{"formula": "bare (100) face of TiN", "case": "surface Ti atom (bonded to 5 N, and to F of the adsorbate; 0.1 Å below the adsorbate-free surface's top heavy atom) beside intact adsorbed CF3, surface concentration Γ = 0.86 nm⁻²", "xc": "r2SCAN+rVV10", "distance from Ti to its nearest bonded N neighbour [Å]": 2.05, "maximum Ti–N bond length [Å]": 2.13, "distance from surface Ti to the bonded F atom of the adsorbate [Å]": 2.24}